First-principles data

With VASP (PBE-MBD), we obtain for the system with formula CH2Br2 a lattice energy of 41.0 kJ/mol.
With HSE, we obtain for tetragonal Ga2Zn2S5 (space group P-4, #81) a calculated Eg (direct) of 3.35 eV.